formula, symmetry, system, theory, remark, E_f [eV]
Pt2AuCu9, P4/mmm, "neutral Cu-on-Au antisite, 48-atom cell, from the pure elements", r2SCAN, -, 0.35
CsNa2As, Pmmn, "neutral Cs vacancy, 32-atom cell, from the pure elements", HSE06, doubtful: it includes the strain energy of another functional's geometry, 1.79
LuMoO6Ra2, #225, "neutral Lu antisite on the Ra site, supercell size: 40 atoms, reference: pure elements", PBEsol, -, 2.10
Al6AsP2Sb3, #156, "neutral P vacancy (site 2 of 2), supercell size: 48 atoms, reference: pure elements", PBEsol, doubtful, 3.17
Rb2NaRuF6, Fm-3m, "neutral Cu interstitial, 30-atom cell, from the pure elements", r2SCAN, doubtful: the cell isn't fully relaxed, 3.42
Au2PtY, #119, "neutral Pt antisite on the Y site, supercell size: 36 atoms, reference: pure elements", PBEsol, -, 3.34
CoGeHf, #129, "neutral Co vacancy, supercell size: 24 atoms, reference: pure elements", HSE06, doubtful: it includes the strain energy of another functional's geometry, 0.98
PtAgCuAl9, P4mm, "neutral C interstitial, 48-atom cell, from the pure elements", PBEsol, doubtful, 1.32